{"compound": "ZnGaInO4", "space_group": "P2/m, no. 10", "system": "Li dopant on a Zn site (Li_Zn), Ga and Zn ordered in rows, charge -1", "method": "r2SCAN", "Bader charge of O (mean over 4 atoms 2.0 Å from the defect's centre) [e]": -1.31, "Bader charge of O (one atom 2.4 Å from the defect's centre) [e]": -1.31, "Bader charge of Ga (mean over 2 atoms 3.1 Å from the defect's centre) [e]": 1.93, "Bader charge of Zn (one atom 3.2 Å from the defect's centre) [e]": 1.34, "Bader charge of Zn (mean over 2 atoms 3.3 Å from the defect's centre) [e]": 1.32, "Bader charge of Ga (mean over 4 atoms 3.3 Å from the defect's centre) [e]": 1.92}
{"compound": "hydrogen transfer from adsorbed CH2NCH to the N-terminated ε-TaN(10-11) surface to form adsorbed CH2NC", "method": "harmonic transition-state theory on r2SCAN+rVV10//rev-vdW-DF2", "remark": "the same calculation in rev-vdW-DF2 missed its lab check on barriers; the barrier may be too low, as DFT didn't follow the whole path", "log10 of the forward rate constant in s⁻¹ (200 °C)": 0.2, "log10 of the forward rate constant in s⁻¹ (300 °C)": 2.5, "log10 of the forward rate constant in s⁻¹ (400 °C)": 4.1, "log10 of the backward rate constant in s⁻¹ (300 °C, per site at unit coverages)": 4.4}
{"compound": "zinc-blende SiGe", "space_group": "F-43m, no. 216", "system": "Sb–H complex (Sb_Si–H_i), an ordered alloy, net spin 0 μB at charge +2 and 1 μB at charge +1, in a metastable form at charge +1", "method": "r2SCAN", "remark": "one charge is never the lowest (negative U); the pair isn't bound at some charges; such energies were too low in their lab check", "vertical emission energy if radiative (electron capture at charge +2) [eV]": 0.42, "vertical photoionization energy (electron release from charge +1) [eV]": 0.54, "vertical emission energy if radiative (hole capture at charge +1) [eV]": 0.24, "vertical photoionization energy (hole release from charge +2) [eV]": 0.36}
{"compound": "F on O's site in amorphous In-Ga-Zn oxide (In:Ga:Zn = 2:2:1)", "system": "at an O site originally bonded to Ga at 1.86 Å, In at 2.09 Å, In at 2.23 Å, Fermi level at the conduction band minimum, against ½F2 and ½O2", "method": "HSE06", "remark": "a learned potential made the glass; not checked against measurements; one site in one model", "formation energy (charge +1) [eV]": -1.06, "formation energy (charge -1) [eV]": 0.32}
{"compound": "reaction SiH3OCH(CH2N(CH3)2)(CH3)* → dmap* + SiH3* on Ni/Si-terminated NiSi(010) (axes b < a < c)", "system": "dmap: 1-dimethylamino-2-propoxide", "method": "harmonic transition-state theory on rev-vdW-DF2", "remark": "this method missed its lab check on barriers; the saddle has no imaginary mode on a rigid slab; the barrier may be too low, as DFT didn't follow the whole path; it probably has a faster way to split", "log10 of the forward rate constant in s⁻¹ (200 °C)": 12.2, "log10 of the forward rate constant in s⁻¹ (300 °C)": 12.3, "log10 of the forward rate constant in s⁻¹ (400 °C)": 12.4, "log10 of the reaction probability per collision from the gas (300 °C)": 0.0}
{"compound": "Ta_Al in Al3Sc(111) (Al/Sc-terminated, site depth 4.9 Å)", "method": "r2SCAN+rVV10 on rescaled rev-vdW-DF2 geometries", "remark": "the same calculation in rev-vdW-DF2 missed its lab check on pure metals", "substitution energy (Ta taken from solid Ta, Al returned to solid Al) [eV]": 1.46}
{"compound": "gas-phase reaction SnMe3(O2CH) → SnMe3 + O2CH", "method": "PBE0-D3(BJ)", "shortest Sn-O distance to the leaving ligand in the reactant [Å]": 2.074, "longest Sn-O distance to the leaving ligand in the reactant [Å]": 2.865, "total Wiberg-Mayer bond order to the leaving ligand": 0.60, "relaxed force constant of the bond that breaks [N/m]": 178, "Bader charge on the leaving ligand in the reactant [e]": -0.73, "electronic dissociation energy to unrelaxed fragments [kJ/mol]": 436}
{"compound": "elementary step RuO(OH)* + H* → RuO* + H2O* on Ru(10-15)", "method": "rev-vdW-DF2", "Ru-O distance in the transition state (breaking bond) [Å]": 2.49, "O-H distance in the transition state (forming bond) [Å]": 1.43, "magnitude of the transition state's imaginary frequency (rigid slab) [cm-1]": 1218, "net Bader charge on the adsorbate in the transition state [e]": -0.83, "zero-point correction to the forward barrier [eV]": -0.10}
{"compound": "near-interface H interstitial at coherently strained Al0.5Ga0.5N on GaN(0001)", "system": "2.4 Å into the Al0.5Ga0.5N from interface 1, the Ga face, (0001), of GaN against Al0.5Ga0.5N, bonded to 1 N at charge +1, bonded to 2 Al + 1 Ga at charge -1", "method": "HSE06", "remark": "one site in one model; its depth differs with its charge; this method missed its lab check", "effective correlation energy U (charge 0) [eV]": -1.75}
{"compound": "atomic F adsorbed on 4H-SiC(0001), with one H on each top Si atom", "system": "coverage 1.02 per nm²", "method": "rev-vdW-DF2//r2SCAN+rVV10", "remark": "not checked against measurements; at best metastable, as a reacted form is lower in r2SCAN+rVV10; a bond of the surface opens", "adsorption energy (negative if bound) [eV]": -2.21, "adsorption energy (against half a free F2 molecule) [eV]": -1.03}
{"compound": "amorphous SiO2 with 4.1 F per nm²", "system": "surface Si atom (bonded to 3 O, and to Cl of the adsorbate; 3.3 Å below the adsorbate-free surface's top heavy atom) beside reacted MoOCl4 (split into Cl3MoO (on O) and Cl (on Si)), coverage 0.69 per nm²", "method": "PBEsol ΔSCF on r2SCAN+rVV10 geometries", "remark": "its lab check passed, but had no case like this; one small patch, and a learned potential made the glass; the surface is metastable, as it has a lower form; other products may be lower", "core-level Si 2p3/2 binding energy (from the vacuum level of the adsorbate-free surface, calibrated to one measured line) [eV]": 109.12, "core-level Si 2p3/2 binding-energy shift (relative to the substrate's own line) [eV]": -0.13}
{"compound": "gaseous SnCl3Br", "system": "name: bromotrichlorotin", "method": "ωB97M-V without VV10//ωB97X-D3(BJ)", "remark": "not checked against measurements", "mean static electronic polarizability [Å³]": 15.0}
{"compound": "Si(311) slab", "space_group": "Fd-3m, no. 227", "system": "18.0 Å slab, with a stepped cut in a cell of 7.69 × 13.33 Å at 73°, on one of the slab's two faces, for the outermost Si atom", "method": "r2SCAN", "Bader charge (the lower of its 2 distinct values) [e]": 0.20, "Bader charge (the higher of its 2 distinct values) [e]": 0.30, "shortest Si-Si distance (the lower of its 2 distinct values) [Å]": 2.27, "shortest Si-Si distance (the higher of its 2 distinct values) [Å]": 2.35}
{"compound": "amorphous Si3N4 with surface densities of 4.3 NH2 and 4.3 NH per nm²", "system": "reaction N-H* + Ru(tmm)(CO)3 → N-Ru(CO)3(tmm·H)* (Ru(tmm)(CO)3 = tricarbonyl(trimethylenemethane)ruthenium), 1.16 nm² cell, gas at 10 Pa", "method": "transition-state theory on rev-vdW-DF2//r2SCAN+rVV10", "remark": "this method missed its lab check on sticking probabilities; its edge-sharing tetrahedra may be unusually reactive; one patch of a glass that a learned potential made; the reference surface relaxed to a lower form; the saddle may be that of another motion; the slab has a lower form; with estimated vibrations", "log10 of the reverse rate constant in s⁻¹ (250 °C)": 6.7}
{"compound": "a Si dangling bond (backed by three Si) near the interface of Si2N2O on Si(001)", "system": "1.0 Å into the Si from interface 2, total charge 0, reaction: Si-H → H in one of that atom's back bonds", "method": "r2SCAN + harmonic transition-state theory", "remark": "one path at one site in one model; only H's modes are counted; no tunnelling; the same calculation in HSE06 missed its lab check", "kinetic isotope effect on the forward rate, hydrogen over deuterium (at 125 °C)": 1.9, "kinetic isotope effect on the forward rate, hydrogen over deuterium (at 400 °C)": 1.6, "kinetic isotope effect on the reverse rate, hydrogen over deuterium (at 125 °C)": 1.5, "kinetic isotope effect on the reverse rate, hydrogen over deuterium (at 400 °C)": 1.4}
{"compound": "aq. reaction producing NH3 + GaCl2(OH)(H2O) from H2O + GaCl2(NH2)(H2O)", "system": "undissociated molecules at 1 mol/L in pure water, no explicit solvent", "method": "ωB97M-V/C-PCM//B3LYP-D4", "remark": "checked against only a few measurements", "Gibbs energy of reaction at 25 °C [kJ/mol]": 51.3}
{"compound": "dissociation of adsorbed CH2CHCHCO into adsorbed CHCHCHCO and H on Rh(111)", "method": "r2SCAN+rVV10//rev-vdW-DF2", "remark": "not checked against measurements; the slab's lower magnetic state isn't used", "reaction energy (each species adsorbed separately) [eV]": -0.05}
{"compound": "gaseous SnF4(NH2Me)", "method": "PBE0-D3(BJ)", "dipole moment [D]": 7.01, "HOMO energy [eV]": -10.08, "computed HOMO-LUMO gap [eV]": 8.10, "zero-point energy [kJ/mol]": 200.6, "standard entropy at 298 K [J/(mol K)]": 416, "harmonic wavenumber of the strongest infrared band [cm-1]": 634}
{"compound": "gaseous ZrCl3(OEt)⁺", "system": "doublet, cation of: trichloro(ethoxo)zirconium", "method": "ωB97X-D3(BJ)", "Hirshfeld charge on the Zr atom [e]": 0.79, "Hirshfeld charge on each Cl atom [e]": -0.08, "Hirshfeld charge on the ethoxo ligand [e]": 0.44, "Hirshfeld spin population on the Zr atom": 0.01, "Hirshfeld spin population on each Cl atom": 0.00, "Hirshfeld spin population on the ethoxo ligand": 0.95}
{"compound": "Cu(111) (clean surface)", "system": "Zn atom (bonded to 2 Cl, and to 3 Cu of the surface) of intact adsorbed ZnCl2, coverage 1.14 per nm²", "method": "r2SCAN ΔSCF on r2SCAN+rVV10 geometries", "remark": "not checked against measurements; at best metastable, as a reacted form is lower", "core-level Zn 2p3/2 binding-energy shift (relative to Zn bonded to 2 Cl in gaseous ZnCl2, after adding the adsorbate-free surface's work function) [eV]": -4.26, "initial-state part of the Zn 2p3/2 shift (relative to Zn bonded to 2 Cl in gaseous ZnCl2, after adding the adsorbate-free surface's work function) [eV]": -0.85, "final-state (screening) part of the Zn 2p3/2 shift (relative to Zn bonded to 2 Cl in gaseous ZnCl2, after adding the adsorbate-free surface's work function) [eV]": -3.41}
{"compound": "gaseous SbHF2⁻", "system": "doublet, anion of: difluorohydridoantimony", "method": "ωB97X-D3(BJ)", "Sb-H distance [Å]": 1.711, "Sb-F distance (center to ligand) [Å]": 2.104, "F-Sb-F angle [degrees]": 167, "F-Sb-H angle [degrees]": 83}
{"compound": "GaN, layered hexagonal, buckling suppressed by constraint, In dopant on 4.17% of cation sites", "system": "stress-free, one quasi-random Ga46In2N48 cell", "method": "PBEsol", "remark": "not checked against measurements", "energy relative to the wurtzite phase [meV per formula unit]": 462.0}
{"compound": "gas-phase dissociative electron attachment e⁻ + NEtMe → C2H5⁻ + NMe", "system": "parent molecule: ethylmethylaminyl radical", "method": "CCSD(T)//ωB97X-D3(BJ)", "remark": "not checked against measurements", "thermochemical threshold energy at 0 K [eV]": 3.30}
{"compound": "gaseous GaH2(OH)⁺", "system": "doublet, cation of: dihydrido(hydroxo)gallium", "method": "ωB97X-D3(BJ)", "zero-point energy [eV]": 0.661, "lowest harmonic wavenumber [cm-1]": 230, "highest harmonic wavenumber [cm-1]": 3642}